Within DFT-PBE, 4H-SiC [P63mc] (started as P63mc) is found to have an energy relative to the P3m1 structure of -0.88 meV/atom.